Calculated properties

When the vacancy-Hf pair ($\mathrm{Va_{O}}$–$\mathrm{Hf_{Ge}}$) in hexagonal germanium oxide (charge +1, spin 1/2, about C1 symmetry, nucleus: Ge with 3 O at 1.77 to 1.78 Å, with the most spin) is calculated with PBEsol on HSE06 geometries (remark: this charge is never the stable one), the ⁷³Ge quadrupolar coupling constant is -8.79 MHz and the Voronoi atomic spin population ρ is 0.562 electrons.